Calculated properties

PBEsol on HSE06 geometries run on wurtzite GaN (space group P63mc), Al on Ga's site next to interstitial N, charge +1, spin 1, about Cs symmetry, nucleus: Ga with 4 N at 1.92 to 1.95 Å, 5.44 Å from the atom with the most spin, mean of 2 alike finished: quadrupole coupling eQVzz/h of ⁶⁹Ga = -6.45 MHz, net spin on the atom (in its Voronoi cell) = 0.005 electrons